An As dopant on a Se site (site 3 of 3) in monoclinic ordered CdSe₀.₇₅Te₀.₂₅ (Pm) (1 in 12) was studied in DFT (r2SCAN), where its substitution energy equals 2.17 eV. ScHfZr2N (P2/m) was studied in r2SCAN+SOC, where its average DOS within approximately ±0.4 eV of the Fermi level equals 0.837 states/eV per atom.